Calculated properties

According to r²SCAN+rVV10, the reaction [C6H9]* + RuO4 → [C6H9]O2RuO2* at a full inhibitor layer of 1-hexyne (bound by BuCCH → C6H9* + ½ H2; 5.6 per nm²), less one molecule per cell, on TiN (100), bare (1.78 nm² periodic slab model) (remark: an unconfirmed saddle; its electronic state is in doubt; other bonds change too) has a TS C···O distance, shorter reacting contact of 1.86 Å and a longer reacting C-O distance at the transition state of 3.21 Å.
At the r²SCAN+rVV10 level, the reaction O-[C6H11]* + MoO2Cl2 → O-MoOCl2(O[C6H11])* at a full inhibitor layer of 3-hexyne (bound by hexyne + H* → C6H11*; 2.7 per nm²), less one molecule per cell, on amorphous WO₃ with an OH density of 4.1 nm⁻², as a model of native W oxide (1.46 nm² periodic slab model) (remark: one patch of a glass that a learned potential made) shows a TS C···O distance, shorter reacting contact of 1.35 Å, a longer reacting C-O distance at the transition state of 1.75 Å and a d(Mo–O) of the reacting pair at the TS of 2.12 Å.